First-principles data

With LAK, we obtain for a neutral Ga-on-In antisite in InGaAl2O6 (space group R3) (40-atom cell, from the pure elements) (remark: doubtful: it includes the strain energy of another functional's geometry) a formation energy of -0.70 eV.

Calculations on the neutral point defect Br_i in rhombohedral caesium germanium bromide (space group R3m) (relative to the pure elements, supercell of 35 atoms) with DFT-LDA (remark: doubtful: it includes the strain energy of another functional's geometry) yield a formation energy of -0.29 eV.

Calculations on the neutral point defect v_O (site 1 of 2) in HfZrSi2O8 (space group I-4m2) (relative to the pure elements, supercell of 36 atoms) with MACE-MPA-0+D3(BJ) (machine-learned potential) yield a formation energy of 5.84 eV.

Calculations on the neutral point defect H_i in iridium dioxide (space group P42/mnm) (24-atom supercell, Ir-rich conditions) with GGA-PBEsol yield a formation energy of 0.11 eV.

Calculations on the neutral point defect v_Ta (site 1 of 4) in Ta3CN2 (space group Pmm2) (relative to the pure elements, supercell of 24 atoms) with GGA-PBEsol yield a formation energy of 5.67 eV.

With GGA-PBE, we obtain for a neutral N interstitial in Ti8C5 (space group R-3m) (26-atom cell, Ti-rich) (remark: doubtful: it includes the strain energy of another functional's geometry) a formation energy of -3.75 eV.

Calculations on the neutral point defect v_Sn (next to 3 Ca and 6 Cd) in CaCdSn (space group P31m) (relative to the pure elements, supercell of 27 atoms) with GGA-PBE (remark: doubtful: it includes the strain energy of another functional's geometry) yield a formation energy of 0.72 eV.

With GGA-PBEsol, we obtain for the neutral point defect v_Sb in In2AlSbAs2 (space group P3m1) (relative to the pure elements, supercell of 24 atoms) (remark: doubtful) a formation energy of 1.58 eV.

Calculations on the neutral point defect v_N in molybdenum mononitride (space group P63/mmc) (32-atom supercell, Mo-rich conditions) with GGA-PBEsol yield a formation energy of 0.50 eV.

Calculations on the neutral point defect Ca_i in BaSrCa8 (space group P4/m) (relative to the pure elements, supercell of 30 atoms) with PET-MAD-S 1.6 (machine-learned potential) yield a formation energy of 1.76 eV.

With SCAN, we obtain for the neutral point defect Li_i in wurtzite magnesium telluride (36-atom supercell, Te-rich conditions) (remark: doubtful: it includes the strain energy of another functional's geometry) a formation energy of 0.96 eV.

Calculations on a neutral Zr-on-Ti antisite (site 1 of 2) in ZrTi4N5 (space group C2/m) (30-atom cell, from the pure elements) with r²SCAN yield a formation energy of 0.32 eV.

Calculations on the neutral point defect Li_i in SiGe (space group Cm) (-2% biaxial strain in the (11-20) plane (cubic {110}), 32-atom supercell, Ge-rich conditions) with GGA-PBEsol (remark: doubtful) yield a formation energy of 0.15 eV.

Calculations on a neutral Y vacancy (14-fold site) in Y3Au2 (space group P4/mbm) (30-atom cell, Au-rich) with MACE-MPA-0 (machine-learned potential) yield a formation energy of 0.13 eV.

With PBE+D4, we obtain for the neutral point defect v_S (site 1 of 2) in AlIn3S6 (space group R3) (relative to the pure elements, supercell of 30 atoms) (remark: doubtful: it includes the strain energy of another functional's geometry) a formation energy of 2.30 eV.

With RPBE, we obtain for the neutral point defect In_Sb in In2AlGaAs3Sb (space group Pm) (relative to the pure elements, supercell of 32 atoms) (remark: doubtful: it includes the strain energy of another functional's geometry) a formation energy of 1.19 eV.

Calculations on the neutral point defect Sb_Ga in cubic gallium(III) antimonide (32-atom supercell, Sb-rich conditions) with PBEsol+D3(BJ) (remark: doubtful: it includes the strain energy of another functional's geometry) yield a formation energy of 1.26 eV.

Calculations on the neutral point defect v_Si (site 6 of 12) in GeSi3 (space group P3m1) (48-atom supercell, Si-rich conditions) with r2SCAN+rVV10 (remark: doubtful: it includes the strain energy of another functional's geometry) yield a formation energy of 3.82 eV.

Calculations on the neutral point defect Cu_i in wurtzite magnesia (48-atom supercell, O-rich conditions) with r²SCAN yield a formation energy of 5.61 eV.

With PET-OMat-S (machine-learned potential), we obtain for a neutral Ge vacancy (site 4 of 4) in SnSi3Ge4 (space group R3m) (32-atom cell, from the pure elements) a formation energy of 0.94 eV.

Calculations on the neutral point defect N_i in B20 PtAl (relative to the pure elements, supercell of 32 atoms) with GGA-PBE yield a formation energy of 2.75 eV.

With WC, we obtain for a neutral P-on-Al antisite (site 2 of 2) in GaAl4P5 (space group Imm2) (30-atom cell, from the pure elements) (remark: doubtful: it includes the strain energy of another functional's geometry) a formation energy of 2.91 eV.

Calculations on a neutral Ge vacancy (site 10 of 10) in SnGe10Si (space group Pm) (24-atom cell, from the pure elements) with r²SCAN (remark: doubtful: it includes the strain energy of another functional's geometry) yield a formation energy of 1.98 eV.

Calculations on a neutral Cu interstitial in CdHg2ZnS4 (space group Amm2) (32-atom cell, from the pure elements) with PET-OMAD-S (machine-learned potential) yield a formation energy of 0.84 eV.

With GGA-PBE, we obtain for a neutral B vacancy in MnB2 (space group P6/mmm) (24-atom cell, B-rich) (remark: not the ground state) a formation energy of 0.44 eV.

Calculations on a neutral Ge vacancy in Mg2SnGeO6 (space group R3) (40-atom cell, from the pure elements) with GGA-PBE (remark: doubtful: it includes the strain energy of another functional's geometry) yield a formation energy of 10.62 eV.

Calculations on the neutral point defect v_Cd in Ti4CdAlC2 (space group P-6m2) (relative to the pure elements, supercell of 32 atoms) with GGA-PBE (remark: doubtful: it includes the strain energy of another functional's geometry) yield a formation energy of 1.88 eV.

With MACE-MPA-0+D3(BJ) (machine-learned potential), we obtain for the neutral point defect v_Li in a sheet of anhydrous lithium hydroxide (relative to the pure elements, supercell of 24 atoms) a formation energy of 4.27 eV.

With GGA-PBEsol, we obtain for the neutral point defect v_P (next to 2 Ga and 2 In) in In2GaAlP4 (space group Pmm2) (relative to the pure elements, supercell of 32 atoms) a formation energy of 2.78 eV.

With MACE-MPA-0 (machine-learned potential), we obtain for the neutral point defect v_O (next to 2 Ta) in K2TaNbO6 (space group P4mm) (relative to the pure elements, supercell of 30 atoms) a formation energy of 5.26 eV.

With DFT-LDA, we obtain for the neutral point defect B_i in B20 cobalt monosilicide (space group P213) (32-atom supercell, Si-rich conditions) (remark: doubtful: it includes the strain energy of another functional's geometry) a formation energy of 3.06 eV.

Calculations on a neutral Cu interstitial in Ga2BiSe4 (space group P4/nnc) (28-atom cell, from the pure elements) with r²SCAN yield a formation energy of 1.69 eV.